1. amorphous InGaZnO4 of low density (5.24 g/cm³), O atom (neighbours Ga at 1.79 Å (which has 4 O), Ga at 1.79 Å (4 O); 2.98 Å from the defect) at an O vacancy (charge +2; the missing O was bonded to 2 In and 2 Zn; nearest metals Zn at 2.3 Å, Zn at 3.1 Å, In at 3.1 Å and In at 3.2 Å), 1 eV broadening, energy scale calibrated to ZnO's measured peak: r2SCAN with a full core hole (remark: not checked against measurements; a learned potential made the glass) O K-edge σ_abs at peak 1 of 4 1.03 Mb, O K-edge absorption cross section at the 2nd of 4 peaks 0.83 Mb, oxygen K-edge X-ray absorption cross section at peak 3 of 4 0.45 Mb, peak absorption cross section σ_peak at the oxygen K edge (4th peak out of 4) 0.47 Mb
2. Mo(110), with half a layer of O in threefold hollows (2×1), surface Mo atom (bonded to 2 O and 10 Mo, and to C of the adsorbate; 1.1 Å below the adsorbate-free surface's top heavy atom) beside reacted AlMe3 (split into C2H6Al (on O) and CH3 (on Mo)), coverage 0.89 per nm²: RPBE ΔSCF on r2SCAN+rVV10 geometries (remark: its lab check passed, but had no case like this; other products may be lower) Mo 3d5/2 BE (vs. EF, one-point calibration to experiment) 228.32 eV, ΔBE(Mo 3d5/2) vs. the substrate peak 0.42 eV
3. alpha-quartz SiO2 (P3221), Au on Si's site, net spin 1 μB at charge 0 and 0 μB at charge -1: r2SCAN (remark: such barriers missed their lab check, and real ones can be far lower) hole capture barrier from Marcus theory (initial charge state -1) 0.21 eV
4. amorphous Ga2O3, O atom (bonded to 3 Ga; 2.95 Å from the defect) at an O vacancy (charge 0; the missing O was bonded to 3 Ga; nearest metals Ga at 1.5 Å, Ga at 1.6 Å, Ga at 2.2 Å, Ga at 3.4 Å and Ga at 3.5 Å): HSE06 on r2SCAN geometries (remark: such values missed their lab check; a learned potential made the glass) C_Q (e²qQ/h) of ¹⁷O 6.00 MHz
5. H/Si0.5Ge0.5(100)-(2×1) at a coverage of one H on each dimer atom, etch step (*Ge)2(*GeH)Si(OH) + H2O(g) + H2O(g) → (*Ge)2Si(OH)2 + *GeH2 + H2O(g) (H2O breaking the Si-Ge dimer bond, with a second H2O as the proton's relay), at the silicon atom that originally has one 1.66 Å Si-O bond and 2.39, 2.39 and 2.46 Å Si-Ge bonds, losing the 2.46 Å bond, 1.22 nm² per cell: HSE06-D3(BJ)//r2SCAN+rVV10 with a ωB97M-V cluster correction (remark: r2SCAN+rVV10 missed its lab check on barriers; one random arrangement of the alloy) reaction barrier measured from the adsorbed initial state 1.03 eV, TS energy relative to isolated reactants 0.19 eV, backward barrier from the surface-bound products 1.43 eV
6. nitrogen-containing Σ75 asymmetric boundary (3 -4 0)/(2 -11 10) (52.2° misorientation) in NiAl (CsCl type), lowest-lying configuration found, 3.25 solute atoms nm⁻²: PBEsol + Landauer transport (remark: the same calculation in r2SCAN missed its lab check on pure metals' clean boundaries; may depend on the cell's size; may not be converged) RA product 0.953 fΩ m², average reflection probability R for electrons incident from the (3 -4 0) grain 49.4 %, average reflection probability R for electrons incident from the (2 -11 10) grain 49.8 %, Landauer conductance per unit area 0.5208 ×10¹⁵ S/m²
7. reaction ZrH3(g) + e⁻ → ZrH2(g) + H⁻(g): ωB97M-V//ωB97X-D3(BJ) (remark: not checked against measurements) 0 K thermochemical threshold energy 2.36 eV
8. 2×1-reconstructed (100) face of silicon with each row consisting of identically oriented NH2–Si–Si–H dimers, loss peak (mostly the scissor of NH2 bonded to Si) in the infrared difference spectrum (after less before, reacting groups only, field normal to the surface, 20 cm-1 line width) of the step N-H* + SiMe3(NMe2) → N-SiMe3* + HNMe2, 1.2 nm² per periodic cell: r2SCAN+rVV10 (remark: the product may have lower forms) ν̃_harm 1567 cm^-1